## Y₂CuGa in P4/mmm
DFT-r2SCAN results
zz component of the Y electric-field-gradient tensor in its principal axis system: -0.94 ×10²¹ V/m²
Y-site field-gradient asymmetry parameter: 0.00
zz component of the Cu electric-field-gradient tensor in its principal axis system: 0.89 ×10²¹ V/m²
Cu-site field-gradient asymmetry parameter: 0.00
Cu NQCC (absolute value): 4.74 MHz
highest pure quadrupole resonance frequency of copper: 2.37 MHz

## C₄H₄Al₂Br₆N₂ in P2₁/c
r²SCAN+rVV10 results
zz component of the Al electric-field-gradient tensor in its principal axis system: 1.71 ×10²¹ V/m²
Al-site field-gradient asymmetry parameter: 0.40
Al NQCC (absolute value): 6.05 MHz
highest pure quadrupole resonance frequency of aluminum: 1.76 MHz
zz component of the N electric-field-gradient tensor in its principal axis system: -6.26 ×10²¹ V/m²
N-site field-gradient asymmetry parameter: 0.34

## ZrNbTe₄ in C2/m
r²SCAN+rVV10 results
zz component of the Zr electric-field-gradient tensor in its principal axis system: -6.08 ×10²¹ V/m²
Zr-site field-gradient asymmetry parameter: 0.25
Zr NQCC (absolute value): 25.9 MHz
highest pure quadrupole resonance frequency of zirconium: 7.67 MHz
zz component of the Nb electric-field-gradient tensor in its principal axis system: -6.45 ×10²¹ V/m²
Nb-site field-gradient asymmetry parameter: 0.37

## LaTi₂Ni₂ in I4/mmm
DFT-r2SCAN results
zz component of the La electric-field-gradient tensor in its principal axis system: 11.6 ×10²¹ V/m²
La-site field-gradient asymmetry parameter: 0.00
La NQCC (absolute value): 57.7 MHz
highest pure quadrupole resonance frequency of lanthanum: 12.4 MHz
zz component of the Ti electric-field-gradient tensor in its principal axis system: 4.29 ×10²¹ V/m²
Ti-site field-gradient asymmetry parameter: 0.00

## YTiSbO6 in P312
DFT-r2SCAN results
zz component of the Sb electric-field-gradient tensor in its principal axis system: 2.62 ×10²¹ V/m²
Sb-site field-gradient asymmetry parameter: 0.00
Sb NQCC (absolute value): 34.4 MHz
highest pure quadrupole resonance frequency of antimony: 10.3 MHz
zz component of the O electric-field-gradient tensor in its principal axis system: 6.35 ×10²¹ V/m²
O-site field-gradient asymmetry parameter: 0.55

## SrCo₂Al₉ in P6/mmm
DFT-r2SCAN results
zz component of the Sr electric-field-gradient tensor in its principal axis system: -1.66 ×10²¹ V/m²
Sr-site field-gradient asymmetry parameter: 0.00
Sr NQCC (absolute value): 12.2 MHz
highest pure quadrupole resonance frequency of strontium: 2.04 MHz
zz component of the Co electric-field-gradient tensor in its principal axis system: -2.72 ×10²¹ V/m²
Co-site field-gradient asymmetry parameter: 0.00

## NbI₅Br in Cm
r²SCAN+rVV10 results
zz component of the Nb electric-field-gradient tensor in its principal axis system: -6.67 ×10²¹ V/m²
Nb-site field-gradient asymmetry parameter: 0.78
Nb NQCC (absolute value): 51.6 MHz
highest pure quadrupole resonance frequency of niobium: 8.15 MHz
zz component of the Br electric-field-gradient tensor in its principal axis system: 22.7 ×10²¹ V/m²
Br-site field-gradient asymmetry parameter: 0.22

## Ba2Ca2OSe2F2 in I4/mmm
DFT-r2SCAN results
zz component of the Ba electric-field-gradient tensor in its principal axis system: 5.91 ×10²¹ V/m²
Ba-site field-gradient asymmetry parameter: 0.00
Ba NQCC (absolute value): 33.7 MHz
highest pure quadrupole resonance frequency of barium: 16.9 MHz
zz component of the Ca electric-field-gradient tensor in its principal axis system: -7.34 ×10²¹ V/m²
Ca-site field-gradient asymmetry parameter: 0.02

## K₃Np₃SnS₈ in R-3m
r²SCAN+rVV10 results
zz component of the K electric-field-gradient tensor in its principal axis system: -1.73 ×10²¹ V/m²
K-site field-gradient asymmetry parameter: 0.29
K NQCC (absolute value): 2.53 MHz
highest pure quadrupole resonance frequency of potassium: 1.28 MHz
zz component of the Sn electric-field-gradient tensor in its principal axis system: -0.58 ×10²¹ V/m²
Sn-site field-gradient asymmetry parameter: 0.00

## Pd4CuTe in Cmcm
DFT-r2SCAN results
zz component of the Cu electric-field-gradient tensor in its principal axis system: -1.64 ×10²¹ V/m²
Cu-site field-gradient asymmetry parameter: 0.80
Cu NQCC (absolute value): 8.72 MHz
highest pure quadrupole resonance frequency of copper: 4.80 MHz
zz component of the Te electric-field-gradient tensor in its principal axis system: -4.70 ×10²¹ V/m²
Te-site field-gradient asymmetry parameter: 0.26

## In2Te2S in Imm2
r²SCAN+rVV10 results
zz component of the S electric-field-gradient tensor in its principal axis system: -14.5 ×10²¹ V/m²
S-site field-gradient asymmetry parameter: 0.49
S NQCC (absolute value): 24.4 MHz
highest pure quadrupole resonance frequency of sulfur: 12.7 MHz

## CaMgZn₁₁ in C2/m
DFT-r2SCAN results
zz component of the Ca electric-field-gradient tensor in its principal axis system: 0.67 ×10²¹ V/m²
Ca-site field-gradient asymmetry parameter: 0.34
Ca NQCC (absolute value): 0.661 MHz
highest pure quadrupole resonance frequency of calcium: 0.140 MHz
zz component of the Mg electric-field-gradient tensor in its principal axis system: -0.58 ×10²¹ V/m²
Mg-site field-gradient asymmetry parameter: 0.58

## Ag₂AsPS₄ in P1
r²SCAN+rVV10 results
zz component of the As electric-field-gradient tensor in its principal axis system: -19.2 ×10²¹ V/m²
As-site field-gradient asymmetry parameter: 0.27
As NQCC (absolute value): 145 MHz
highest pure quadrupole resonance frequency of arsenic: 73.2 MHz
zz component of the P electric-field-gradient tensor in its principal axis system: -10.9 ×10²¹ V/m²
P-site field-gradient asymmetry parameter: 0.21

## CaZnAl₂ in Cmcm
DFT-r2SCAN results
zz component of the Zn electric-field-gradient tensor in its principal axis system: 2.64 ×10²¹ V/m²
Zn-site field-gradient asymmetry parameter: 0.42
Zn NQCC (absolute value): 7.78 MHz
highest pure quadrupole resonance frequency of zinc: 2.26 MHz

## cubic holmium oxide
DFT-r2SCAN results
zz component of the O electric-field-gradient tensor in its principal axis system: 1.44 ×10²¹ V/m²
O-site field-gradient asymmetry parameter: 0.53
O NQCC (absolute value): 0.893 MHz
highest pure quadrupole resonance frequency of oxygen: 0.255 MHz

## La2AgSn2 in P4/mbm
DFT-r2SCAN results
zz component of the La electric-field-gradient tensor in its principal axis system: 9.03 ×10²¹ V/m²
La-site field-gradient asymmetry parameter: 0.54
La NQCC (absolute value): 45.0 MHz
highest pure quadrupole resonance frequency of lanthanum: 9.35 MHz
zz component of the Ag electric-field-gradient tensor in its principal axis system: 3.95 ×10²¹ V/m²
Ag-site field-gradient asymmetry parameter: 0.00